Relaxed structures from a DFT study of Cu(CH3C(CH2)CH3) adsorbed on Al/Cu-terminated θ-CuAl2(101)

They can include metastable forms and reference structures, such as a clean host or a free molecule. Learned potentials proposed many of the starting structures, and made any amorphous part.

A slab (Al48C4Cu25H8), relaxed in rev-vdW-DF2 with the first 30 atoms held:
85
Lattice="12.0884 0 0 -3.0221 11.6434 0 0 0 25" pbc="T T F"
Al 3.979 2.763 6
Al 10.023 2.763 6
Al 0.957 6.644 6
Al 7.001 6.644 6
Al -2.065 10.525 6
Al 3.979 10.525 6
Cu 0 1.254 6.348
Cu 6.044 1.254 6.348
Cu 3.022 5.135 6.348
Cu 9.066 5.135 6.348
Cu 0 9.016 6.348
Cu 6.044 9.016 6.348
Al 0.957 3.626 6.696
Al 7.001 3.626 6.696
Al 3.979 7.507 6.696
Al 10.023 7.507 6.696
Al 0.957 11.388 6.696
Al 7.001 11.388 6.696
Al 2.065 1.235 7.896
Al 8.11 1.235 7.896
Al -0.957 5.116 7.896
Al 5.088 5.116 7.896
Al 2.065 8.997 7.896
Al 8.11 8.997 7.896
Cu 3.022 3.607 8.244
Cu 9.066 3.607 8.244
Cu 0 7.488 8.244
Cu 6.044 7.488 8.244
Cu 3.022 11.369 8.244
Cu 9.066 11.369 8.244
Al 5.076 2.084 8.595
Al 11.116 2.079 8.598
Al 2.05 5.963 8.591
Al 8.091 5.962 8.588
Al -0.966 9.844 8.599
Al 5.062 9.841 8.593
Al 6.991 11.326 9.73
Al 0.964 3.56 9.759
Al 7.022 3.565 9.765
Al 3.988 7.447 9.761
Al 10.037 7.438 9.755
Al 0.972 11.337 9.777
Cu 3.017 2.044 10.139
Cu -0.012 5.926 10.145
Cu 9.056 9.79 10.122
Cu 9.065 2.04 10.158
Cu 6.03 5.921 10.151
Cu 3.004 9.806 10.152
Al 1.001 0.514 10.408
Al 6.988 0.505 10.498
Al 3.988 4.38 10.5
Al 10.032 4.375 10.51
Al 7.011 8.245 10.498
Al 0.955 8.262 10.52
Al 5.027 1.997 11.666
Al 11.075 2.011 11.708
Al 2.021 5.879 11.652
Al 8.061 5.862 11.655
Al -1.019 9.769 11.684
Al 5.038 9.761 11.651
Cu 9.047 0.425 12.024
Cu 0.018 4.315 12.032
Cu 6.057 4.302 12.038
Cu 3.043 8.187 12.037
Cu 9.083 8.17 12.018
Cu 3.035 0.431 12.069
Al 1.733 2.595 12.309
Al -1.361 6.394 12.344
Al 4.684 6.399 12.344
Al 1.673 10.284 12.35
Al 7.691 10.284 12.262
Al 7.693 2.514 12.355
Cu 0.569 0.305 12.852
H -2.239 10.335 14.933
H 2.003 0.093 15.011
H 9.904 0.749 14.99
C -2.061 11.412 14.972
H -0.475 2.74 15.113
C -0.049 0.628 15.316
H 7.481 10.74 15.302
H 1.248 2.367 15.4
C 10.64 0.156 15.56
C 0.219 2.067 15.642
H 10.398 0.289 16.629
H 0.056 2.228 16.722

A slab (Al48C4Cu25H8), relaxed in rev-vdW-DF2 with the first 30 atoms held:
85
Lattice="12.0884 0 0 -3.0221 11.6434 0 0 0 25" pbc="T T F"
Al 3.979 2.763 6
Al 10.023 2.763 6
Al 0.957 6.644 6
Al 7.001 6.644 6
Al -2.065 10.525 6
Al 3.979 10.525 6
Cu 0 1.254 6.348
Cu 6.044 1.254 6.348
Cu 3.022 5.135 6.348
Cu 9.066 5.135 6.348
Cu 0 9.016 6.348
Cu 6.044 9.016 6.348
Al 0.957 3.626 6.696
Al 7.001 3.626 6.696
Al 3.979 7.507 6.696
Al 10.023 7.507 6.696
Al 0.957 11.388 6.696
Al 7.001 11.388 6.696
Al 2.065 1.235 7.896
Al 8.11 1.235 7.896
Al -0.957 5.116 7.896
Al 5.088 5.116 7.896
Al 2.065 8.997 7.896
Al 8.11 8.997 7.896
Cu 3.022 3.607 8.244
Cu 9.066 3.607 8.244
Cu 0 7.488 8.244
Cu 6.044 7.488 8.244
Cu 3.022 11.369 8.244
Cu 9.066 11.369 8.244
Al 5.062 2.078 8.594
Al 11.123 2.082 8.598
Al 2.054 5.966 8.595
Al 8.094 5.961 8.598
Al -0.972 9.845 8.591
Al 5.069 9.843 8.588
Al 6.991 3.564 9.729
Al 0.973 3.575 9.776
Al 4.001 7.446 9.766
Al 10.03 7.442 9.759
Al 0.966 11.328 9.761
Al 7.014 11.319 9.755
Cu 9.056 2.027 10.121
Cu -0.005 5.926 10.139
Cu 9.054 9.807 10.145
Cu 3.005 2.044 10.152
Cu 6.043 5.921 10.159
Cu 3.008 9.802 10.151
Al 10.067 4.396 10.408
Al 0.956 0.499 10.52
Al 7.012 0.483 10.498
Al 3.967 4.386 10.498
Al 0.967 8.261 10.5
Al 7.01 8.256 10.511
Al 5.039 1.999 11.652
Al 11.07 2.007 11.683
Al 2.005 5.878 11.666
Al 8.052 5.891 11.71
Al 5.039 9.744 11.655
Al -1 9.761 11.652
Cu 3.044 0.425 12.037
Cu 9.084 0.409 12.018
Cu 6.025 4.306 12.025
Cu 3.036 8.183 12.038
Cu 9.085 8.196 12.031
Cu 0.013 4.313 12.067
Al 1.674 2.523 12.35
Al 7.694 2.525 12.259
Al -1.289 6.476 12.31
Al 1.663 10.28 12.345
Al 7.705 10.275 12.343
Al 4.671 6.394 12.356
Cu 9.636 4.183 12.852
H 9.998 2.602 14.94
C 10.072 3.691 14.974
H -1.011 4.114 15.011
H 6.843 4.363 15.009
H 8.346 6.506 15.094
H 7.605 2.775 15.31
C 8.983 4.45 15.315
H 10.098 6.311 15.381
C 7.639 3.842 15.569
C 9.106 5.911 15.628
H 7.397 3.947 16.641
H 8.928 6.064 16.706

A slab (Al48C4Cu25H8), relaxed in rev-vdW-DF2 with the first 30 atoms held:
85
Lattice="12.0884 0 0 -3.0221 11.6434 0 0 0 25" pbc="T T F"
Al 3.979 2.763 6
Al 10.023 2.763 6
Al 0.957 6.644 6
Al 7.001 6.644 6
Al -2.065 10.525 6
Al 3.979 10.525 6
Cu 0 1.254 6.348
Cu 6.044 1.254 6.348
Cu 3.022 5.135 6.348
Cu 9.066 5.135 6.348
Cu 0 9.016 6.348
Cu 6.044 9.016 6.348
Al 0.957 3.626 6.696
Al 7.001 3.626 6.696
Al 3.979 7.507 6.696
Al 10.023 7.507 6.696
Al 0.957 11.388 6.696
Al 7.001 11.388 6.696
Al 2.065 1.235 7.896
Al 8.11 1.235 7.896
Al -0.957 5.116 7.896
Al 5.088 5.116 7.896
Al 2.065 8.997 7.896
Al 8.11 8.997 7.896
Cu 3.022 3.607 8.244
Cu 9.066 3.607 8.244
Cu 0 7.488 8.244
Cu 6.044 7.488 8.244
Cu 3.022 11.369 8.244
Cu 9.066 11.369 8.244
Al 5.08 2.078 8.618
Al 11.093 2.073 8.605
Al 2.058 5.965 8.591
Al 8.1 5.974 8.594
Al -0.977 9.841 8.596
Al 5.083 9.847 8.595
Al 7.008 3.582 9.747
Al 0.967 3.573 9.765
Al 4.006 7.438 9.764
Al 10.043 7.446 9.774
Al 0.965 11.321 9.757
Al 7.002 11.341 9.799
Cu 3.007 2.042 10.146
Cu 0.01 5.939 10.146
Cu 3.009 9.794 10.137
Cu 9.048 9.812 10.15
Cu 9.034 2.049 10.185
Cu 6.051 5.919 10.152
Al 10.067 4.437 10.369
Al 0.962 0.495 10.521
Al 7.009 0.49 10.495
Al 3.982 4.383 10.487
Al 7.034 8.241 10.493
Al 0.963 8.265 10.513
Al 11.092 2.041 11.626
Al 5.052 9.721 11.612
Al 5.061 1.999 11.658
Al 2.025 5.88 11.656
Al 8.045 5.86 11.737
Al -0.996 9.764 11.651
Cu 3.053 0.429 12.034
Cu 6.025 4.293 12.01
Cu 3.047 8.184 12.032
Cu 9.1 8.178 12.033
Cu 9.051 0.392 12.109
Cu 0.045 4.325 12.063
Al 1.695 2.534 12.347
Al -1.351 6.393 12.349
Al 7.705 10.231 12.347
Al 1.674 10.283 12.338
Al 7.78 2.596 12.366
Al 4.681 6.384 12.355
Cu 9.671 4.105 12.776
C 8.316 1.606 14.045
H 8.996 0.751 14.225
C 9.017 2.943 14.404
H 7.399 1.399 14.622
H 11.008 2.017 14.556
H 7.128 4.001 14.801
C 10.339 2.681 15.127
H 10.895 3.607 15.341
C 8.111 3.82 15.268
H 8.565 4.803 15.468
H 10.125 2.18 16.094
H 7.932 3.325 16.243

A slab (Al48C4Cu25H8), relaxed in rev-vdW-DF2 with the first 30 atoms held:
85
Lattice="12.0884 0 0 -3.0221 11.6434 0 0 0 25" pbc="T T F"
Al 3.979 2.763 6
Al 10.023 2.763 6
Al 0.957 6.644 6
Al 7.001 6.644 6
Al -2.065 10.525 6
Al 3.979 10.525 6
Cu 0 1.254 6.348
Cu 6.044 1.254 6.348
Cu 3.022 5.135 6.348
Cu 9.066 5.135 6.348
Cu 0 9.016 6.348
Cu 6.044 9.016 6.348
Al 0.957 3.626 6.696
Al 7.001 3.626 6.696
Al 3.979 7.507 6.696
Al 10.023 7.507 6.696
Al 0.957 11.388 6.696
Al 7.001 11.388 6.696
Al 2.065 1.235 7.896
Al 8.11 1.235 7.896
Al -0.957 5.116 7.896
Al 5.088 5.116 7.896
Al 2.065 8.997 7.896
Al 8.11 8.997 7.896
Cu 3.022 3.607 8.244
Cu 9.066 3.607 8.244
Cu 0 7.488 8.244
Cu 6.044 7.488 8.244
Cu 3.022 11.369 8.244
Cu 9.066 11.369 8.244
Al 5.069 2.081 8.588
Al 11.117 2.082 8.591
Al 2.04 5.959 8.594
Al 8.101 5.963 8.598
Al -0.968 9.847 8.595
Al 5.072 9.842 8.597
Al 3.969 7.446 9.729
Al 0.966 3.566 9.761
Al 7.014 3.557 9.755
Al 10.038 7.456 9.777
Al 0.978 11.327 9.766
Al 7.008 11.323 9.759
Cu 9.054 2.046 10.145
Cu 6.034 5.908 10.12
Cu 9.06 9.807 10.14
Cu 3.008 2.04 10.151
Cu -0.018 5.925 10.152
Cu 3.02 9.802 10.158
Al 7.045 8.277 10.409
Al 0.966 0.499 10.5
Al 7.009 0.495 10.51
Al 3.989 4.364 10.498
Al 10.021 4.381 10.521
Al 0.944 8.268 10.498
Al 5.039 1.982 11.656
Al 11.088 1.999 11.652
Al 2.017 5.881 11.652
Al 8.046 5.889 11.686
Al -1.018 9.759 11.667
Al 5.03 9.774 11.707
Cu 3.035 0.421 12.038
Cu 9.084 0.434 12.031
Cu 0.021 4.306 12.037
Cu 6.061 4.29 12.018
Cu 3.003 8.188 12.024
Cu 9.077 8.194 12.069
Al 1.662 2.518 12.344
Al 7.705 2.514 12.343
Al 4.673 6.407 12.259
Al 7.778 10.359 12.309
Al -1.349 6.404 12.35
Al 1.649 10.275 12.356
Cu 6.611 8.071 12.854
H 6.936 6.495 14.95
C 7.026 7.584 14.981
H 8.038 7.992 15.021
H 3.809 8.302 14.993
H 5.348 10.426 15.083
H 4.545 6.705 15.311
C 5.948 8.36 15.316
H 7.094 10.202 15.386
C 4.592 7.774 15.563
C 6.092 9.82 15.625
H 4.343 7.89 16.632
H 5.907 9.979 16.702

A slab (Al48C4Cu25H8), relaxed in rev-vdW-DF2 with the first 30 atoms held:
85
Lattice="12.0884 0 0 -3.0221 11.6434 0 0 0 25" pbc="T T F"
Al 3.979 2.763 6
Al 10.023 2.763 6
Al 0.957 6.644 6
Al 7.001 6.644 6
Al -2.065 10.525 6
Al 3.979 10.525 6
Cu 0 1.254 6.348
Cu 6.044 1.254 6.348
Cu 3.022 5.135 6.348
Cu 9.066 5.135 6.348
Cu 0 9.016 6.348
Cu 6.044 9.016 6.348
Al 0.957 3.626 6.696
Al 7.001 3.626 6.696
Al 3.979 7.507 6.696
Al 10.023 7.507 6.696
Al 0.957 11.388 6.696
Al 7.001 11.388 6.696
Al 2.065 1.235 7.896
Al 8.11 1.235 7.896
Al -0.957 5.116 7.896
Al 5.088 5.116 7.896
Al 2.065 8.997 7.896
Al 8.11 8.997 7.896
Cu 3.022 3.607 8.244
Cu 9.066 3.607 8.244
Cu 0 7.488 8.244
Cu 6.044 7.488 8.244
Cu 3.022 11.369 8.244
Cu 9.066 11.369 8.244
Al 5.08 2.085 8.589
Al 11.121 2.087 8.598
Al 2.045 5.964 8.591
Al 8.087 5.954 8.581
Al -1 9.835 8.619
Al 5.075 9.842 8.616
Al 10.041 7.43 9.72
Al 0.98 3.564 9.766
Al 7.024 3.561 9.764
Al 3.986 7.445 9.756
Al 0.966 11.332 9.767
Al 7.005 11.334 9.773
Cu 9.068 2.045 10.136
Cu 3.037 2.058 10.147
Cu -0.007 5.921 10.147
Cu 6.03 5.919 10.143
Cu 2.998 9.804 10.144
Cu 9.022 9.831 10.23
Al 1.016 0.557 10.353
Al 6.992 0.513 10.484
Al 3.984 4.387 10.511
Al 10.059 4.353 10.495
Al 0.946 8.264 10.52
Al 6.996 8.257 10.524
Al 8.074 5.825 11.62
Al 5.041 9.773 11.646
Al 5.045 2.004 11.661
Al 11.059 1.969 11.734
Al 2.025 5.884 11.655
Al -1.017 9.785 11.701
Cu 9.038 0.426 11.983
Cu 0.033 4.289 12.028
Cu 6.062 4.306 12.035
Cu 9.113 8.101 11.952
Cu 3.043 8.192 12.033
Cu 3.065 0.438 12.064
Al 1.675 2.515 12.338
Al -1.344 6.351 12.339
Al 4.694 6.41 12.339
Al 7.712 2.52 12.351
Al 1.68 10.283 12.351
Al 7.712 10.286 12.525
Cu 0.59 0.217 12.729
C 7.851 10.014 14.537
C 9.065 10.937 14.459
H 9.023 8.167 14.66
H -2.093 10.417 14.733
H 9.452 0.02 14.819
H 7.288 7.957 14.998
H 11.965 0.201 15.075
C 8.143 8.642 15.122
H 5.748 10.052 15.135
C 6.659 10.665 15.227
H 8.347 8.733 16.208
H 6.88 10.788 16.306
